When orthorhombic ordered Mg0.5Zn1.5LaGa2 [C222] is calculated with r2SCAN meta-GGA, the lattice constant a is 6.122 Å, the b-axis length is 6.134 Å and the length of lattice vector c is 10.79 Å.

When selenium incorporated on the sulfur sublattice in WC-type hafnium monosulfide (1 in 18) is calculated with r2SCAN meta-GGA, the energy of substitution is 0.9 eV.